{"formula": "monoclinic BaAg2Bi2", "sg": "P21/m, No. 11", "xc": "r2SCAN+rVV10", "Ba 5d projected DOS at the Fermi level (states/eV per Ba atom)": 0.29, "Ag 4d projected DOS at the Fermi level (states/eV per Ag atom)": 0.090, "Bi 6s projected DOS at the Fermi level (states/eV per Bi atom)": 0.023, "Bi 6p projected DOS at the Fermi level (states/eV per Bi atom)": 0.63}